{"compound": "In2Al2NP3", "space_group": "P3m1, trigonal", "system": "(11-20) slab, 5.8-Å-thick slab", "method": "r2SCAN", "E_surf [J m⁻²]": 0.85}
{"compound": "intermetallic BaIrGa6", "space_group": "P4/mmm, tetragonal", "system": "point defect Ga_Ir^×, 32 atoms/cell", "method": "PBEsol", "electronic density of states near the Fermi level (within about 0.4 eV) [states/eV per atom]": 0.338}
{"compound": "manganese chromium oxide MnCr2O8", "space_group": "P-3, trigonal", "system": "two-dimensional structure, 1-layer", "method": "rVV10", "cleavage energy Ecl [J m⁻²]": 0.32}
{"compound": "Ti3Si2Ge4", "space_group": "C2, monoclinic", "method": "r2SCAN-L", "remark": "doubtful: it includes the strain energy of another functional's geometry", "ΔHf [eV per atom]": -0.33}